## In2Al2N3Sb (space group No. 6), neutral In_Al center (site 4 of 4), 32-atom supercell, referenced to the pure elements
GGA-PBEsol results
formation energy: 2.38 eV

## Y3GeTe2 (space group No. 164)
LDA results
remark: doubtful: it includes the strain energy of another functional's geometry
formation energy: -1.33 eV per atom

## gallium aluminum selenide (GaAlSe3) (space group No. 36), free-standing 2D crystal, number of layers: 1
PET-OMat-S (machine-learned potential) results
remark: doubtful: it includes the strain energy of another functional's geometry
formation energy: -0.69 eV per atom

## 3R-CuInO2, Nb_In center, 14.3% Nb doping
GGA-PBEsol results
remark: doubtful: the moment doesn't fit the electron count, so bands are partly filled on this k-mesh
net spin moment of the cell: 0.889 μB
largest spin moment on one atom: 0.362 μB

## titanium nickel nitride (Ti6Ni2N) (space group No. 12), (110) surface, film thickness 11.4 Å
HSE06 results
theoretical band gap: 0.00 eV

## Pt3In2 (space group P63/mmc), Mg substituting for In (site 1 of 3), 1 in 16
HSE06 results
density of states within about 0.4 eV of the Fermi level: 0.195 states/eV per atom

## Pt2Ag7 (space group P-62m)
GGA-PBEsol results
formation energy: 0.05 eV per atom

## RbGaSbH (space group P3m1)
N12 results
electron effective mass: 0.05 electron masses

## hafnium niobium telluride (Hf2NbTe2) (space group No. 139), free-standing 2D crystal, number of layers: 1
PBEsol+DMFT results
largest lasting moment of a d shell in the paramagnet: 0.098 μB
largest instantaneous moment of a d shell: 1.723 μB
mass enhancement of the quasiparticles: 1.055

## YZr3C2S2 (space group P3m1)
HSE06 results
remark: doubtful: it includes the strain energy of another functional's geometry
formation energy: -1.50 eV per atom

## strontium tin antimonide (Sr3Sn4Sb) (space group No. 140)
r²SCAN results
density of states within about 0.4 eV of the Fermi level: 0.464 states/eV per atom

## Mg-Au compound Mg2Au9 (space group No. 12)
GGA-PBEsol results
density of states within about 0.4 eV of the Fermi level: 0.259 states/eV per atom
shear modulus (Hill average): 35.48 GPa
Young's modulus (Hill average): 98.48 GPa
Poisson's ratio (Hill average): 0.388
longitudinal speed of sound in a polycrystal: 3.453 km/s
transverse speed of sound in a polycrystal: 1.479 km/s

## H3GaNF3 (space group No. 5), Al_Ga center, 1 in every 6 substituted
evGW0@r²SCAN results
remark: doubtful: the cells may differ in a second way, such as a distortion that only some of them made, so their differences needn't come from the stated change
theoretical widest gap near the Fermi level: 10.33 eV
theoretical gap between filled and empty levels: 10.33 eV

## FeAlSi (space group I4mm), neutral Fe-on-Al antisite, 27-atom cell, from the pure elements
HSE06 results
remark: doubtful: it includes the strain energy of another functional's geometry
formation energy: 0.84 eV

## SrNiSO2 (space group No. 63)
PBEsol+DMFT results
largest lasting moment of a d shell in the paramagnet: 0.000 μB
largest instantaneous moment of a d shell: 1.161 μB

## Rh-Ni-Al compound RhNi3Al4 (space group No. 123), (110) surface, film thickness 4.1 Å
GGA-PBEsol results
work function: 4.81 eV